Simulation summary

Te (P3121), +1% uniaxial strain along [0001], other dimensions held by PET-OMat-S (machine-learned potential) -> lowest ω_opt(Γ) (< 0 if imaginary) 76.61 1/cm
orthorhombic Cu2PbTe3 (Imm2) by HSE06 -> average DOS within approximately ±0.2 eV of the Fermi level 0.108 states/eV per atom
Nb2WVC4 (P3m1) by r²SCAN -> calculated VBM–CBM gap 0.00 eV
monoclinic In2AlGaP2Sb2 (Cm), -0.8% (010) biaxial strain by PET-MAD-S 1.6 (machine-learned potential) -> atomic volume 26.8 Å3/atom
RbK2H2F (I4/mmm), +1.5% biaxial strain in the (001) plane, other dimensions held by PET-MAD-S 1.6 (machine-learned potential) -> strain energy Es 1.556 meV per atom, average in-plane stress (tensile positive) 0.719 GPa
tetragonal TaPO5 (P4/nmm) by PBEsol (remark: without LO-TO splitting) -> top zone-centre optical mode 1159 1/cm
orthorhombic MgZn3Se2Te2 (Amm2) by PBEsol -> lowest ω_opt(Γ) (< 0 if imaginary) 40.68 1/cm
Mg4SnS4Te (R3m) by PET-OMat-S (machine-learned potential) -> GH 35.83 GPa, polycrystalline Young's modulus (Hill) 89.25 GPa, second-order elastic constant C11 100.8 GPa, second-order elastic constant C12 32.03 GPa, second-order elastic constant C13 37.69 GPa, second-order elastic constant C33 110.7 GPa
orthorhombic RuPt (Pmma) by PBEsol+DMFT -> calculated VBM–CBM gap 0.00 eV
rhombohedral Tl2Ga2AlAs5 (R3m) by HSE06 -> average DOS within approximately ±0.2 eV of the Fermi level 0.019 states/eV per atom
trigonal In2GaN3 (P-3m1), +1% (0001) biaxial strain by PBEsol (remark: without LO-TO splitting) -> top zone-centre optical mode 544 1/cm
trigonal RbLiPdF6 (P312) by PBEsol -> second-order elastic constant C33 44.40 GPa, second-order elastic constant C44 13.46 GPa, ν_VRH 0.305, isotropic aggregate VP 3.467 km/s, isotropic aggregate VS 1.837 km/s, θD from the mean sound velocity 241.3 K
hexagonal boron nitride (P-6m2), 4.5 GPa by r2SCAN+rVV10 (remark: doubtful: two programs disagree under rev-vdW-DF2) -> direction-averaged lattice contribution to the thermal conductivity at 300 K 332.4 W/(m K), phonon thermal conductivity perpendicular to the c-axis at 300 K 488.1 W/(m K), Tr(κL)/3 at 300 K with zero isotopic mass variance 398.5 W/(m K) [experiment: BN (cubic, F-43m) at ambient pressure: thermal conductivity 760 W/(m K) (300 K); BN (hexagonal, P63/mmc) at ambient pressure: thermal conductivity 585 W/(m K) (in the basal plane, bulk, boron-10 isotopically enriched)]
orthorhombic ordered ZnS0.25Te0.75 (Pmm2) by r2SCAN+D3(BJ)-ATM -> atomic volume 25.8 Å3/atom
Co7Ga (Fm-3m) by PBEsol -> formation energy from the elements -0.01 eV/atom
tetragonal ordered ZnS0.5Se0.5 (I-42d), +1% (110) biaxial strain by r²SCAN (remark: without LO-TO splitting) -> top zone-centre optical mode 306 1/cm